KIn2Sb2 (C2/m) by r2SCAN+rVV10, from the optical spectrum => intraband plasma frequency 3.34 eV
oP10-chromium tetraboride by r2SCAN, from the optical spectrum => intraband plasma frequency 2.20 eV
Pt4Au5 (#139) by r2SCAN, from the optical spectrum => intraband plasma frequency 6.19 eV
ScTc (#51) by r2SCAN, from the optical spectrum => intraband plasma frequency 4.98 eV